First-principles data

When AlLuLa2O6 (space group C2/m) (+0.8% uniaxial strain along [001]) is calculated with DFT (r2SCAN), the unit cell dimension a is 9.727 Å, the b-axis length is 5.602 Å, the cell parameter along the c axis is 5.719 Å, the density ρ is 7.471 g cm⁻³, the average nearest-neighbor distance is 2.044 Å and the shortest O–neighbor distance in the first coordination shell is 1.915 Å.